ZnSnSi2O6 [No. 148] | r²SCAN+rVV10 | density 4.508 g/cm³ | mean distance to the nearest neighbour 1.828 Å | lattice constant a 4.745 Å | lattice constant c 38.11 Å | mean distance from the Zn site to its 3 nearest neighbours 1.881 Å
titanium(III) nitride [No. 194] | DFT (r2SCAN) | density 5.206 g/cm³ | mean distance to the nearest neighbour 2.146 Å | lattice constant a 2.978 Å | lattice constant c 5.140 Å | shortest distance from Ti to another atom 2.146 Å [measured: TiN (Fm-3m): density 5.43 g/cm³ (theoretical density)]
Be4MgTe5 [I-4m2] | DFT (r2SCAN) | density 4.698 g/cm³ | mean distance to the nearest neighbour 2.497 Å | lattice constant a 4.084 Å | mean distance from the Mg site to its 4 nearest neighbours 2.744 Å
mercury diiodide [No. 166] | rVV10 | density 6.800 g/cm³ | mean distance to the nearest neighbour 3.086 Å | lattice constant a 4.362 Å | lattice constant c 40.40 Å | mean distance from the Hg site to its 6 nearest neighbours 3.086 Å [measured: HgI2 (α, tetragonal, P42/nmc): density 6.4 g/cm³]
CuAl2-type AgIn2, under uniaxial strain of +0.75% in the [001] direction | DFT (r2SCAN) | density 8.295 g/cm³ | mean distance to the nearest neighbour 2.937 Å | longest distance from Ag to its first shell of neighbours 2.961 Å | mean transverse strain -0.202 %
CS2 [P42/mnm] | r²SCAN+D3(BJ) | density 1.565 g/cm³ | mean distance to the nearest neighbour 1.551 Å | lattice constant a 5.274 Å | lattice constant c 5.809 Å | mean distance from the S site to its first shell of neighbours 1.551 Å [measured: CS2 (Cmce): density 1.554 g/cm³]
Ti3Si4 [C2/m] | DFT (r2SCAN) | density 3.672 g/cm³ | mean distance to the nearest neighbour 2.465 Å | lattice constant a 14.61 Å | lattice constant b 3.542 Å | lattice constant c 4.722 Å | β of the conventional cell 108.7 °
Ti3S4Se2 [No. 156] | r²SCAN+D3(BJ) | density 3.839 g/cm³ | mean distance to the nearest neighbour 2.479 Å | lattice constant a 3.378 Å | lattice constant c 18.81 Å | mean distance from the Ti site to its 6 nearest neighbours 2.480 Å